Simulation summary

Formula; Functional; Remark; Bond dissociation energy at 0 K [eV]
the gas-phase dissociation Ru(EtCp)Et(CO)2 → Ru(EtCp)(CO)2 + C2H5; PBE0-D3(BJ)//ωB97X-D3(BJ); not checked against measurements; 2.11
gas-phase POBr3 fragmenting into POBr2 and atomic bromine; PBE0-D3(BJ)//ωB97X-D3(BJ); not checked against measurements; 2.80
gas-phase dissociation BHEt → BEt + H; r2SCAN-D4//ωB97X-D3(BJ); not checked against measurements; 3.53
gas-phase dissociation Si(CH2tBu)Cl3 → SiCl3 + CH2tBu; B2GP-PLYP-D3(BJ)//ωB97X-D3(BJ); not checked against measurements; 3.81
SiCl3(OAc)(g) dissociating to SiCl3(g) and OAc(g); r2SCAN-D4//ωB97X-D3(BJ); not checked against measurements; 4.47
the gas-phase dissociation GaCl3(OH2) → GaCl3 + H2O; CCSD(T)//ωB97X-D3(BJ); not checked against measurements; 0.80
the gas-phase dissociation GaF2(NH2) → GaF2 + NH2; PBE0-D3(BJ)//ωB97X-D3(BJ); not checked against measurements; 3.58
Co(CO)2(NO)(PH3)(g) dissociating to Co(CO)2(NO)(g) and PH3(g); B2GP-PLYP-D3(BJ)//ωB97X-D3(BJ); not checked against measurements; 1.47
the gas-phase dissociation SiCl2(NCO) → SiCl(NCO) + Cl; r2SCAN-D4//ωB97X-D3(BJ); not checked against measurements; 3.18
homolytic cleavage of the Au–H bond in gaseous AuH; B2GP-PLYP-D3(BJ)//ωB97X-D3(BJ); not checked against measurements; 2.95
gas-phase dissociation Sc(OMe) → Sc + OCH3; r2SCAN-D4//ωB97X-D3(BJ); not checked against measurements; 4.60
gas-phase WOS fragmenting into WO and atomic sulfur; B2GP-PLYP-D3(BJ)//ωB97X-D3(BJ); "not checked against measurements; a ground state's spin is unsure"; 4.94